{"formula": "MgIrZn2", "sg": "I4/mmm", "case": "(100) surface, 5.7 Å film", "xc": "HISS+SOC", "remark": "doubtful", "electronic DOS in a window of about ±0.2 eV centered on the Fermi energy [states/eV per atom]": 0.348}
{"formula": "tetragonal Pd₂Ti₃Hf", "sg": "P4mm", "case": "(110) facet, film thickness 8.8 Å", "xc": "r²SCAN", "electronic DOS in a window of about ±0.2 eV centered on the Fermi energy [states/eV per atom]": 1.087}